hexagonal InScSe₂ (No. 194) (+1% biaxial strain in the (0001) plane) was studied in B1WC, where its V/N equals 25 A^3/atom.